First-principles data

a regular O atom (as a self-trapping site) near the interface of amorphous HfO2 on amorphous In3GaZn2O8, 5.3 Å into the amorphous HfO2 from interface 2, at a site bonded to 2 Hf
functional: r2SCAN
remark: one site in one model; shallow levels aren't counted
stable charge state across the a-In3GaZn2O8 band gap: 0.00 e

Ge on In's site near the interface of amorphous Al2O3 on amorphous In3GaZn2O8, 2.3 Å into the amorphous In3GaZn2O8 from interface 1
functional: HSE06
remark: one site in one model; shallow levels aren't counted
stable charge state across the a-In3GaZn2O8 band gap: 1 e